Compound  System  Theory  Remark  Initial-state In 1s binding-energy shift (relative to its element's mean in the defect-free film) [eV]  Initial-state In 1s binding-energy shift (relative to the same atom without the defect) [eV]
a-InGaZnO4 (low density, 4.75 g/cc)  In atom (bonded to 4 O; 3.33 Å from the defect) at interstitial H (charge +1; as a hydroxyl; nearest metals In at 2.8 Å, In at 2.8 Å, Ga at 2.8 Å, In at 2.9 Å and Ga at 2.9 Å)  DFT-r2SCAN  not checked against measurements; a learned potential made the glass; without the cell's charged background, about 0.2 eV higher per unit of positive charge; with the core hole its sign may differ  0.56  0.20